Calculated properties

A S interstitial defect in Ni₂Si in Pnma (p(H₂S) = p(H₂) = 1 bar, assuming no compound formation) was studied in DFT-r2SCAN (remark: not checked against measurements; the small cell strains the interstitial, raising its energy), where its log₁₀ solubility of S (S/host atomic ratio) at 100 °C equals -65.7, its log₁₀ solubility of S (S/host atomic ratio) at 400 °C equals -37.7 and its log₁₀ solubility of S (S/host atomic ratio) at 800 °C equals -24.6.

Within TASK on r2SCAN geometries, 1.4×10²¹ cm⁻³ Zn-doped InAlP₂ (P-4m2 host, Al-site dopant fraction 12.5%) (ordered alloy, periodic dopants in charge state q = 0, undoped lattice parameters from r2SCAN, w/o SOC) (remark: the same calculation in HSE06 missed its lab check) is found to have a hole Drude effective mass of 0.658 mₑ and an unscreened free-carrier plasma energy of 1.69 eV.

Within DFT-r2SCAN, layered hexagonal (held flat) AlN with Zn on 8.33% of the cation sites and Ti on 8.33% of the cation sites (clamped to the wurtzite phase's (0001) plane at -2% biaxial strain, one quasi-random Al40Zn4Ti4N48 cell) (remark: not checked against measurements) is found to have a film energy relative to the wurtzite-type film of 513.2 meV per formula unit.

An In interstitial defect in cubic Y₂O₃ in Ia3̄ (in the most stable geometry along its diffusion pathway) was studied in DFT-PBEsol (remark: not checked against measurements), where its lowest eigenvalue of the elastic dipole tensor in charge state +1, with the Fermi level at the VBM (positive for lattice expansion) equals 14.4 eV, its middle of the three eigenvalues of the elastic dipole P, charge state q = +1, Fermi level pinned at the VBM, P > 0 for expansion equals 14.4 eV and its most positive principal value of the elastic dipole tensor for charge state +1, Fermi level pinned at the VBM (positive for an expansive defect) equals 23.7 eV.

Within HISS, interstitial H in amorphous In-Ga-Mg-O with an In:Ga:Mg atomic ratio of 1:1:1 (154-atom cell, configuration 3) (remark: a learned potential made the glass; the activation energy is too high, to judge by measurements on In-Ga-Zn oxides) is found to have a percolation barrier for migration, referenced to the deepest site, charge +1 of 1.53 eV.

diffusion of the interstitial O along the Σ5 (310)[001] symmetric tilt grain boundary in fluorite NiSi2 was studied in DFT-r2SCAN (remark: not checked against measurements), where its barrier height for diffusive migration along [001] equals 1.56 eV, its barrier height for diffusive migration along [13̄0] equals 1.99 eV, its minimum migration barrier over directions, relative to the bulk value equals 0.59 eV and its migration barrier in the easiest direction minus the bulk's, plus the segregation energy equals -1.13 eV.

the Mo/o-ZrO₂/Mo stack in short circuit ((001)-oriented Pca2_1 film, (110)-oriented metal) (8 cation planes thick, bcc Mo strained to fit the film, abrupt single-domain model, polarization counted from cubic fluorite, with 1/2 H added for each outermost cation at its top interface, polarized away from the top interface) was studied in PBEsol on r2SCAN+rVV10 geometries (remark: not checked against measurements; includes any change in the interface's reconstruction), where its ΔE relative to the stoichiometric interface, H₂ reference at 0 K, uncorrected equals -0.48 eV per H added.

GeTe in R3m (polar rhombohedral structure, in uniaxial strain normal to (10-10), lateral lattice held) was studied in DFT-r2SCAN, where its initial uniaxial-strain modulus equals 81 GPa.

Within HSE06 on r2SCAN geometries, a Ga atom (bonded to 4 O; 3.68 Å from the defect) at an O vacancy holding two H (charge 0; as two H on metals; the missing O was bonded to 3 In and 1 Ga; nearest metals In at 2.1 Å, Ga at 2.2 Å, In at 2.3 Å, In at 2.4 Å and In at 3.3 Å) in a-In-Ga-O (cation ratio In:Ga = 3:1) (remark: such values missed their lab check; a learned potential made the glass) is found to have a ⁷¹Ga quadrupolar coupling constant C_Q of -15.9 MHz.

Within PBEsol ΔSCF on r2SCAN+rVV10 geometries, a C atom (in C4H10Ga; bonded to 3 H and C; C-C 1.53 Å) of the adsorbed product of the step O-H* + GaEt3 → O-GaEt2* + C2H6 on hydroxylated β-Ga₂O₃(010) at a terminal OH coverage of 5.8 nm⁻² and a bridging OH coverage of 5.8 nm⁻² (at a coverage of 0.73/nm²) (remark: not checked against measurements; the product may have lower forms) is found to have a C 1s core-level shift with respect to C bound to 3 H and one C in gas-phase triethylgallium of -0.52 eV.

Within DFT-r2SCAN, vacancy-mediated Ni diffusion in Al₃Ru₂ in I4/mmm (Al-site substitutional–vacancy pair, vacancy also on the Al site) (remark: this method missed its lab check; an upper bound) is found to have a Q at fixed vacancy concentration of 0.89 eV.

The Ga-Sc pair (Ga_Mg–Sc_Mg) in MgO (charge +1, spin 1/2, about C2v symmetry, nucleus: Ga with 4 O at 2.02 to 2.17 Å, part of the defect and with the most spin) was studied in DFT-HSE06 (remark: this charge is never the stable one; the isotropic part lacks core polarization), where its Fermi contact term for ⁶⁹Ga equals 7632 MHz and its dipolar hyperfine coupling T(⁶⁹Ga) (A∥ = A_iso + 2T) equals 21.2 MHz.

Within HSE06 ΔSCF on r2SCAN+rVV10 geometries, a Ga atom (in C2H7GaNO; bonded to O and N, and to 2 O of the surface) of the adsorbed product of the step O-Ga(NMe2)2* + H2O → O-Ga(NMe2)(OH)* + HNMe2 (earlier: Ga(NMe2)3 monomer binds at O-H and loses NMe2 as HNMe2) on hydroxylated wurtzite ZnO(0001) (5.6 bridging OH/nm²) (at a coverage of 0.92/nm²) (remark: its lab check passed, but had no case like this; the slab has an unscreened polarization field; the slab's own field lowers the top's lines by roughly 0.2 eV against the substrate's; its calibration, in a metal, may not carry over; the product may have lower forms) is found to have a BE(Ga 2p3/2) relative to E_vac of the surface prior to adsorption (single-line experimental calibration) of 1119.91 eV.

Within RPBE, diffusion of the pair of substitutional Ti and a vacancy on Al sites along the Σ5 (210)[001] symmetric tilt grain boundary in L12 Al3Sc (remark: not checked against measurements; not relaxed in its magnetic state) is found to have a defect segregation energy, E_seg, from the Al₃Sc bulk to the boundary (negative for attraction) of -1.09 eV.

Within transition-state theory with Eckart tunneling on PBE0-D3(BJ)//ωB97X-D3(BJ), the gas-phase formation of SiCl₂(NH₂)₂ and H₂ from SiHCl₂NH₂ and NH₃ by protonolysis (remark: the same calculation in ωB97M-V missed its lab check on rates) is found to have a log10 of the high-pressure-limit rate constant (cm³ molecule⁻¹ s⁻¹) at 100 °C of -30.0, a log10 of the high-pressure-limit rate constant (cm³ molecule⁻¹ s⁻¹) at 200 °C of -26.8, a log10 of the high-pressure-limit rate constant (cm³ molecule⁻¹ s⁻¹) at 300 °C of -24.7 and a log10 of the high-pressure-limit rate constant (cm³ molecule⁻¹ s⁻¹) at 400 °C of -23.1.

Within r2SCAN+rVV10, the reaction Zn-O + NH3 → Zn-NH2 + H-O of one molecule with one Zn-O bond in InGaZnO₄ (amorphous) (at one 1.97 Å bond picked as typical, with the attacked Zn bonded to 5 O, and the leaving O to 1 Ga, 1 Zn and 1 In at angles of 99° and 126° to the bond, in the product) (remark: a learned potential made the glass; other bonds change too; the attacked bond doesn't fully break) is found to have a distance between the attacked Zn and the leaving O of 2.09 Å, a Zn···N separation of the attacked centre and the guest molecule's N of 2.04 Å, a r(N_mol···H_transferred) of 3.00 Å and an internuclear distance r from the migrating H to the leaving-group O of 0.98 Å.

The Hf-vacancy pair (Hf_Al–v_Al) in AlN (charge +1, spin 3/2, about Cs symmetry, nucleus: Al with 4 N at 1.87 to 1.88 Å, 1.87 Å from the atom with the most spin, mean of 2 alike) was studied in DFT-HSE06 (remark: the ground state is unsure), where its aluminum-27 nuclear quadrupole coupling eQV_zz/h equals -2.44 MHz, its η_EFG equals 0.87, its net spin within the atom's Voronoi cell equals 0.000 electrons, its site-projected net spin of s character (PAW sphere) equals -0.003 electrons, its p-projected spin magnetization within the atom's PAW sphere equals -0.005 electrons and its d-projected spin magnetization within the atom's PAW sphere equals 0.004 electrons.

Within HSE06 ΔSCF on r2SCAN+rVV10 geometries, an F atom (bonded to Si; the higher in binding energy of 2 such) of intact adsorbed SiF4 on clean β-Si₃N₄(0001) surface (at a coverage of 0.67/nm²) (remark: not checked against measurements; the surface is metastable, as it has a lower form; partly dissociated, with a bond stretched by over 18%; at best metastable, as a reacted form is lower) is found to have an EB(F 1s) − EB(F 1s, F bonded to Si in SiF₄ gas) of -1.23 eV.

The recoil ejection of N from the surface of bare VN(100) (kick along the outward normal to the N atom, which has 5 N-V bonds to the surface and lies 0.09 Å below the highest atom, 0.67 nm² cell at 0 K, one trajectory after a recoil of 8.088 eV) was studied in r2SCAN molecular dynamics, where its local magnetic moment in the atomic spheres of the N at 5.2 fs equals 0.01 μ_B, its local magnetic moment in the atomic spheres of the N at 10.95 fs equals 0.12 μ_B, its local magnetic moment in the atomic spheres of the N at 16.74 fs equals 0.70 μ_B, its local magnetic moment in the atomic spheres of the N at 26.14 fs equals 1.34 μ_B, its local magnetic moment in the atomic spheres of the N at 39.63 fs equals 1.67 μ_B and its local magnetic moment in the atomic spheres of the N at 56.33 fs equals 1.80 μ_B.

An O atom (bonded to 2 In, 1 Ga and 1 Zn; 3.52 Å from the defect) at an O vacancy (charge 0; the missing O was bonded to 2 In, 1 Ga and 1 Zn; nearest metals Zn at 1.7 Å, Ga at 1.7 Å, In at 2.4 Å, In at 2.4 Å and Ga at 3.3 Å) in amorphous In-Ga-Zn oxide (In:Ga:Zn = 4:1:1) was studied in DFT-r2SCAN (remark: not checked against measurements; a learned potential made the glass; with the core hole its sign may differ), where its initial-state O 1s binding energy relative to the average for oxygen in the defect-free film equals 0.55 eV and its initial-state chemical shift of the O 1s XPS binding energy from the same atom's defect-free value equals 0.01 eV.

the proton-coupled electron transfer [TiOF(H₂O)₄]⁺ + e⁻ + H⁺ → [TiF(OH)(H₂O)₄]⁺ in water was studied in PBE0-D3(BJ)/SMD//B3LYP-D4 with 12 explicit outer waters (remark: the method's mean absolute error on like measurements is 0.19 V), where its standard electrode potential relative to the standard hydrogen electrode (SHE) equals 0.12 V.

Within LAK on r2SCAN geometries, an O atom (bonded to 3 In and 1 Ga at 2.00 to 2.24 Å) (the higher in coupling of 2 such) in amorphous In-Ga oxide (In:Ga = 2:1) (defect-free, quenched sample 3) (remark: such values missed their lab check; a learned potential made the glass) is found to have a nuclear quadrupole coupling constant C_Q of ¹⁷O of 2.11 MHz.

Within DFT-r2SCAN, La substituting for Mo in Mo₂C in Pbcn is found to have a Bader charge on La of 1.19 e, a La site moment, m(La) of 0 μ_B, a relaxation volume of 14.1 Å³, a shortest La-C interatomic distance of 2.37 Å and a shortest La-Mo interatomic distance of 2.90 Å.

Within transition-state theory on HSE06-D3(BJ)//r2SCAN+rVV10, the reaction SiH2* → SiH* + H* (decomposition of an adsorbed fragment; the group's H moves to a surface Ge atom that is bonded to its site) bridging neighbouring atoms of two dimers in one row (Ge and Ge) on otherwise bare Ge(001)-(2×1) strained −3.0% in plane (2.41 nm² surface cell) (remark: r2SCAN+rVV10 missed its lab check on barriers; a state with two lone dangling bonds may have a lower, spin-polarized form) is found to have a log10 of the rate constant in s⁻¹ at 300 °C of 2.7, a log10 of the rate constant in s⁻¹ at 400 °C of 4.3 and a log10 of the rate constant in s⁻¹ at 500 °C of 5.4.

Within PBEsol on HSE06 geometries, the Mg-S pair (Mg_C–S_C) in C in Fd3̄m (charge +1, spin 1/2, about C3v symmetry, nucleus: C with 4 C at 1.50 to 1.55 Å, 2.4 Å from the atom with the most spin, mean of 3 alike) is found to have an isotropic ¹³C hyperfine coupling constant of 4.31 MHz, a dipolar part of the ¹³C hyperfine interaction, (A∥ − A_iso)/2 of 1.48 MHz and a net spin within the atom's Voronoi cell of 0.010 electrons.

the O₂ interstitial in amorphous Ga-Zn oxide with a cation ratio of Ga:Zn = 1:2 was studied in DFT-r2SCAN (remark: a learned potential made the glass; not checked against measurements, and a related check on crystals missed), where its std. dev. over void-side sites of the effective correlation energy U equals 0.24 eV.

a freestanding (100)-oriented ZrO₂ thin film 6 cation layers thick, cut from the ferroelectric orthorhombic Pca2_1 phase (polarization axis c, 1×2 in-plane supercell, no surface passivation, 1 Zr replaced by Zn plus 1 O vacancy per 51 Å², substitution in the cation layer nearest the surface) was studied in one-shot HSE06 on r2SCAN+rVV10 orbitals and geometries (remark: the same calculation in r2SCAN+rVV10 missed its lab check; the doped film is only metastable with the dopants in the middle; includes a rearrangement of a face with the dopants in the middle), where its segregation energy relative to the film centre, negative if favourable equals -1.606 eV per Zn.

Within optB88-vdW on rev-vdW-DF2 geometries, an ordered monolayer of the carboxylic acid C11H5F17O2 (R-COOH → RCOO* + ½ H2, R = 1H,1H,2H,2H-perfluorodecyl) on bare WC(0001), ending in W (2.28 molecules per nm², 1 per cell) (remark: this kind of calculation missed its lab check; such changes were mostly too negative; noisy by about 0.05 eV; a carboxylate has bent over, and binds through its carbon too) is found to have a ΔWF upon coating of -0.24 eV.

Within RPBE ΔSCF on r2SCAN+rVV10 geometries, a Cl atom (in Cl2Si; bonded to Si) of reacted SiHCl3 (split into Cl2Si (on Rh), H (on Rh) and Cl (on Rh)) on bare Rh(111) (coverage 1.01 per nm²) (remark: not checked against measurements; other products may be lower) is found to have a BE(Cl 2p3/2) + Φ(adsorbate-free surface) − BE(Cl 2p3/2, Cl bonded to Si in SiHCl₃ gas) of -2.60 eV.

An O atom (bonded to 1 In and 3 Zn; 3.47 Å from the defect) at interstitial H (charge +1; as a hydroxyl; nearest metals Zn at 2.3 Å, Zn at 2.5 Å, In at 2.7 Å, In at 2.7 Å and In at 2.7 Å) in amorphous In-Zn oxide (In:Zn = 1:2) was studied in HSE06 on r2SCAN geometries (remark: such values missed their lab check; a learned potential made the glass; the sign means little, as η is near 1), where its nuclear quadrupole coupling constant C_Q of ¹⁷O equals 2.58 MHz.

V_O with added Se near the a-SiO₂/a-InGaZnO₄ interface (model 2) (within non-crystalline InGaZnO₄, 0.5 Å from interface no. 1) was studied in TASK (remark: one site in one model; a metastable level in HSE06; the glass itself may hold the carrier; the defect moves or rebonds away from this site; includes a wider rearrangement of the stack; the same calculation in HSE06 missed its lab check), where its Et − Ev (+2/+1), a-InGaZnO₄ equals 0.87 eV.

Within DFT-r2SCAN, interstitial Be at the As core of the 90° Shockley partial in BAs in F-43m (Burgers vector 1/6⟨112⟩, line along ⟨110⟩, glide plane (111), core structure: glide set, with the double-period reconstruction, one defect per 13.5 Å of line) (remark: not checked against measurements) is found to have an ε(+2/+1) − E_VBM in the bulk of 0.86 eV and an ε(+1/0) − E_VBM in the bulk of 1.22 eV.